| crystal | space group | method | theoretical band-gap energy [eV] |
|---|---|---|---|
| Sc2In3YP6 | P3m1 | PBEsol | 0.00 |